Computed values

We ran r²SCAN+rVV10 on OsO2F (No. 19) and found that its highest magnetic moment on any atom is 0.72 μ_B, its saturation magnetisation μ_0M_s is 0.00 T and its energy of the lowest non-ferromagnetic order relative to the ferromagnetic state is -78 meV per magnetic atom.
We ran r2SCAN on BaCa2N2 (No. 164) and found that its volume per atom is 20.0 Å3/atom.
When MnUO4 (Cmmm) is calculated with PBE+U, the ΔE_f is -3.03 eV atom⁻¹.
When double perovskite Ba2YbTaO6 is calculated with PBE, the net spin moment is 0.10 μ_B/atom.
When AuNO3 (No. 121) is calculated with r²SCAN+rVV10, the net spin moment is 0.00 μ_B/atom.
We ran r2SCAN on LiOsIF5 (No. 2) and found that its theoretical smallest direct gap is 1.35 eV.
When NbSiBr7 (P3) is calculated with r²SCAN+D4 (remark: the magnetic order is undecided), the net spin moment is 0.11 μ_B/atom.
When Rb2VF6 (No. 139) is calculated with PBE, the density is 3.30 g/cm^3, the energy above the convex hull of competing phases is -34 meV/atom and the E_coh is 4.49 eV atom⁻¹.
We ran r2SCAN on Sc2Ti2B5C (No. 156) and found that its ΔE_f is -0.93 eV atom⁻¹.
When iron(III) selenide (No. 9) is calculated with r2SCAN, the density is 4.74 g/cm^3 and the E_coh is 3.70 eV atom⁻¹.
When PbBe2Ge2O7 (No. 31) is calculated with r2SCAN, the ΔE_f is -2.13 eV atom⁻¹.
When YCuAl (No. 189) is calculated with r2SCAN, the incompressibility is 88 GPa.